Simulation summary

## LiZrSe$_2$ in P$\bar{3}$m1, #164, under uniaxial strain of -0.75% in the [0001] direction
MACE-MPA-0 (machine-learned potential) results
strain-induced change in total energy: 0.340 meV atom⁻¹
uniaxial stress (tension positive): -0.712 GPa

## La$_2$Ag$_2$O$_5$ in C2/m, #12, biaxial ε$_∥$ = -1.5%, (100) plane
DFT (PBEsol) results
remark: doubtful
strain-induced change in total energy: 4.659 meV atom⁻¹

## AgBi3S6 in P-1, +1.6% uniaxial strain along [010]
DFT-LDA results
strain-induced change in total energy: 1.296 meV atom⁻¹
uniaxial stress (tension positive): 1.119 GPa

## MgZnO$_2$ in P4/mmm, #123, under uniaxial strain of +1% in the [110] direction
DFT (r2SCAN) results
strain-induced change in total energy: 0.555 meV atom⁻¹
uniaxial stress (tension positive): 1.908 GPa

## CuInTe2 in I-42d, -1.5% biaxial strain in the (110) plane, other dimensions held
PBEsol+D3 results
strain-induced change in total energy: 5.640 meV atom⁻¹
avg. in-plane stress (+ = tension): -2.082 GPa

## MgZn$_3$Se$_2$Te$_2$ in P3m1, #156, biaxial ε$_∥$ = -3.6%, (0001) plane
vdW-DF2 results
strain-induced change in total energy: 20.91 meV atom⁻¹
avg. in-plane stress (+ = tension): -3.255 GPa

## Zn$_2$STe in R3m, #160, biaxial ε$_∥$ = +3%, (10$\bar{1}$0) plane
DFT (r2SCAN) results
strain-induced change in total energy: 14.56 meV atom⁻¹
avg. in-plane stress (+ = tension): 3.169 GPa

## SrTiO$_3$ (strontium titanium trioxide) in R$\bar{3}$, #148, biaxial ε$_∥$ = -1.5%, (10$\bar{1}$0) plane
DFT (PBEsol) results
strain-induced change in total energy: 3.798 meV atom⁻¹
avg. in-plane stress (+ = tension): -3.154 GPa